Lu2OSe2 (space group P21/c)
functional: r2SCAN+rVV10
magnetization M: 0.00 μB/atom

LiAlSe2 (space group Pmc21, no. 26)
functional: HSEsol
magnetization M: 0.00 μB/atom

K2Na(NO3)3 (space group P31, no. 144)
functional: r2SCANh
magnetization M: 0.00 μB/atom

TiVB4 (space group R-3m, no. 166)
functional: r2SCAN meta-GGA
magnetization M: 0.00 μB/atom

ZnSnF6 (space group R-3)
functional: GGA-PBE
magnetization M: 0.00 μB/atom

TiSi4C5 (space group P3m1, no. 156)
functional: GGA-PBE
magnetization M: 0.00 μB/atom

YAu8In (space group Pm, no. 6)
functional: GGA-PBE
magnetization M: 0.00 μB/atom

NiGaSiH (space group I4/mmm, no. 139)
functional: r2SCAN meta-GGA
magnetization M: 0.00 μB/atom

BaFe2P4 (space group I4/mmm, no. 139)
functional: r2SCAN meta-GGA
remark: the magnetic order is undecided
magnetization M: 0.00 μB/atom

K2BaCr2O8 (space group R-3m)
functional: r2SCAN meta-GGA
magnetization M: 0.00 μB/atom

TlFeO2 (space group I-42d, no. 122)
functional: HSE06 hybrid DFT
magnetization M: 0.00 μB/atom

CaMnVTe3 (space group P-6m2, no. 187)
functional: r2SCAN+rVV10
magnetization M: 0.00 μB/atom

Li9Ge2B (space group P6/mmm, no. 191)
functional: r2SCAN meta-GGA
magnetization M: 0.00 μB/atom

LiBaAgS2 (space group P4/nmm, no. 129)
functional: HSE06 hybrid DFT
magnetization M: 0.00 μB/atom

MgCoH3 (space group Pm-3m, no. 221)
functional: GGA-PBE
magnetization M: 0.00 μB/atom

CdGeO3 ilmenite (space group R-3)
functional: GGA-PBE
magnetization M: 0.00 μB/atom

KBaSeF (space group P4/nmm, no. 129)
functional: HSE06 hybrid DFT
magnetization M: 0.00 μB/atom

KTi4CO4 (space group R-3m, no. 166)
functional: r2SCAN meta-GGA
magnetization M: 0.00 μB/atom

Li4MgCr2H12 (space group C2/m)
functional: r2SCAN meta-GGA
magnetization M: 0.32 μB/atom

B2 LaAs
functional: r2SCAN+rVV10
magnetization M: 0.00 μB/atom

TiNbVAl (space group F-43m, no. 216)
functional: r2SCAN meta-GGA
magnetization M: 0.25 μB/atom

PbCl2 (space group P42/mnm)
functional: r2SCAN meta-GGA
magnetization M: 0.00 μB/atom

Pt2SnBi3 (space group Pm, no. 6)
functional: r2SCAN+rVV10
magnetization M: 0.00 μB/atom

Y4In2O (space group I4/mmm, no. 139)
functional: r2SCAN meta-GGA
magnetization M: 0.00 μB/atom